When Na<sub>2</sub>CoO<sub>3</sub> in C2/m, #12 is calculated with r²SCAN+U, the ⟨μ<sub>spin</sub>(Co)⟩ including induced moments is 1 μ_B.

We ran r²SCAN+U+rVV10 on Ag<sub>2</sub>CuPdCl<sub>6</sub> in P1, #1 and found that its ⟨μ<sub>spin</sub>(Cu)⟩ including induced moments is 1 μ_B.

We ran r2SCAN on Gd<sub>3</sub>CuGeS<sub>7</sub> in P6<sub>3</sub>, #173 and found that its ⟨μ<sub>spin</sub>(Gd)⟩ including induced moments is 7 μ_B.

When CoMn<sub>2</sub>SiO<sub>4</sub> in Cm, #8 is calculated with r²SCAN+U, the ⟨μ<sub>spin</sub>(Co)⟩ including induced moments is 1.6 μ_B and the ⟨μ<sub>spin</sub>(Mn)⟩ including induced moments is 4.7 μ_B.